Q: What does GGA-PBEsol give for Si segregated to the coincidence interface between Mo(110) and TiN(001) (one solute atom per 0.84 nm², matched at 12:10 surface cells, rotated by 26.2°, TiN strained by -1.9% and -4.1%) (remark: the same calculation in r2SCAN missed its lab check; an idealized interface, with no sites tried inside the TiN; the fracture surfaces are metastable)?
A: The Rice-Wang strengthening energy per solute atom (positive = strengthening, negative = embrittling), solute remaining on the TiN surface is 3.18 eV.

Task: estimate the r²SCAN result for N at the Σ9 (114)[1-10] symmetric tilt grain boundary in fcc Ir (one solute atom per 1.25 nm²) (remark: only its sign was checked against measurements; the parted cell's thin grains changed as it relaxed).
Answer: Rice-Wang strengthening energy per solute atom (positive = strengthening, negative = embrittling), solute in its most stable site on either fracture surface -1.87 eV and areal change in separation energy caused by the solute, for the most favorable site on either fracture surface -0.24 J m-2

Task: estimate the RPBE+D4 result for interstitial F at the coincidence interface of Pnma NiSi(010) with two sheets of graphene (one solute atom per 1.13 nm², matched at 4:21 surface cells, rotated by 12.6°, graphene strained by 2.4% and 1%) (remark: the same calculation in r2SCAN missed its lab check; an idealized interface, with no sites tried inside the graphene).
Answer: Rice–Wang ΔW_sep per solute atom (solute on the graphene fracture surface, < 0 if embrittling) 3.33 eV

Q: What does GGA-PBEsol give for Ag solute at the CSL-matched Cu(111)‖Ru(0001) interface (one solute atom per 0.72 nm², matched at 13:12 surface cells, rotated by 16.1°, Ru strained by -2.7% and -2.7%) (remark: the same calculation in r2SCAN missed its lab check; an idealized interface, with no sites tried inside the Ru; the conductor would break within itself first)?
A: The effect of solute on work of separation, per solute atom, Rice-Wang (positive = cohesion-enhancing, negative = embrittling), Cu-side fracture surface carrying the solute is -0.51 eV.